First-principles data

Crystal  Space group  System  Method  Remark  Principal ¹⁷O hyperfine value (smallest in size) [MHz]  Principal ¹⁷O hyperfine value (middle in size) [MHz]  Principal ¹⁷O hyperfine value (largest in size) [MHz]  Core-polarization part of the isotropic ¹⁷O hyperfine coupling [MHz]
MgO  Fm-3m  vacancy of Mg, charge +2, spin 2, about D4h symmetry, nucleus: O with 5 Mg at 2.13 to 2.25 Å, with the most spin, mean of 4 alike  DFT-HSE06  HSE06, which gave the structure, may spread the hole too far  16.1  17.7  -67.4  24.1
o-hafnium(IV) oxide  Pca2_1, no. 29  C_O, charge +3, spin 1/2, on the O site with 4 Hf at a mean 2.18 Å, about C1 symmetry, nucleus: O with 1 C at 1.39 Å and 3 Hf at 2.15 to 2.44 Å, 1.39 Å from the atom with the most spin  DFT-HSE06  the electron may be partly the host's own  4.77  6.18  -42.7  11.6
cassiterite (tin(IV) oxide)  -  (Va_O + Va_Sn) complex, charge -1, spin 1/2, about C1 symmetry, nucleus: O with 3 Sn at 2.07 to 2.08 Å, 2.63 Å from the atom with the most spin  DFT-HSE06  -  -0.95  -1.59  -34.2  8.91
α-quartz SiO2  P3221  Nb on Si's site, charge -1, spin 1, about C2 symmetry, nucleus: O with 2 Si at 1.61 to 1.62 Å, 3.53 Å from the atom with the most spin, mean of 2 alike  DFT-HSE06  -  -0.32  -0.33  -1.04  0.02
α-Al2O3  R-3c  La on Al's site, charge +1, spin 1/2, about C1 symmetry, nucleus: O with 4 Al at 1.84 to 1.99 Å, 2.75 Å from the atom with the most spin  DFT-HSE06  -  0.57  0.61  -13.0  3.56
monoclinic zirconium(IV) oxide  -  C_O, charge +3, spin 1/2, on the O site with 3 Zr at a mean 2.09 Å, about C1 symmetry, nucleus: O with 4 Zr at 2.11 to 2.32 Å, 4.22 Å from the atom with the most spin  DFT-HSE06  -  -4.63  -4.71  -11.0  1.53
disilicon dinitride oxide  Cmc2_1, no. 36  (Va_O + Va_O) complex, charge +1, spin 1/2, about Cs symmetry, nucleus: O with 2 Si at 1.63 to 1.64 Å, 3.61 Å from the atom with the most spin, mean of 2 alike  DFT-HSE06  this charge is never the stable one  -2.95  -3.04  -4.08  0.19
wurtzite zinc monoxide  P6_3mc, no. 186  (Ga_Zn + Va_Zn) complex, charge +1, spin 1, about Cs symmetry, nucleus: O with 3 Zn at 1.89 to 1.91 Å, 3.49 Å from the atom with the most spin  DFT-HSE06  -  -0.39  -1.19  -10.2  2.94
cubic Y2O3  Ia-3  N on O's site, charge +3, spin 1, about C1 symmetry, nucleus: O with 4 Y at 2.24 to 2.35 Å, 2.94 Å from the atom with the most spin  DFT-HSE06  this charge is never the stable one  0.20  0.28  -3.63  0.84
indium gallium zinc oxide  P2/m, no. 10  N_O, Ga and Zn ordered in rows, charge +1, spin 1, on the O site with 2 Ga and 2 Zn at a mean 1.99 Å, about Cs symmetry, nucleus: O with 2 Ga at 1.88 to 1.94 Å and 1 Zn at 2.05 Å, 2.83 Å from the atom with the most spin, mean of 2 alike  DFT-HSE06  this charge is never the stable one  -1.09  -1.91  -16.1  4.27
tetragonal SrTiO3  I4/mcm  Cu on Ti's site, charge -1, spin 1, about C1 symmetry, nucleus: O with 2 Ti at 1.97 Å and 2 Sr at 2.67 to 2.73 Å, 5.84 Å from the atom with the most spin  DFT-HSE06  some of the distortion may be the host's own  -1.42  -1.44  -3.55  0.54
anatase (titanium(IV) oxide)  -  Cu_Ti, charge -2, spin 1/2, about C2v symmetry, nucleus: O with 2 Ti at 1.83 to 1.84 Å and 1 Cu at 2.24 Å, 2.24 Å from the atom with the most spin  DFT-HSE06  -  -1.34  -1.55  -9.60  1.67
β-gallium sesquioxide  -  O_i, charge -1, spin 1/2, about Ci symmetry, nucleus: O with 3 Ga at 1.81 to 1.95 Å, 4.59 Å from the atom with the most spin, mean of 2 alike  DFT-HSE06  this charge is never the stable one  -5.50  -5.55  -10.6  1.17
rutile germanium(IV) oxide  P4_2/mnm, no. 136  (N_O + H_i) complex, charge +1, spin 1/2, about Cs symmetry, nucleus: O with 3 Ge at 1.89 to 1.92 Å and 1 H at 2.14 Å, 2.67 Å from the atom with the most spin, mean of 2 alike  DFT-HSE06  -  -3.64  -3.95  -15.1  2.63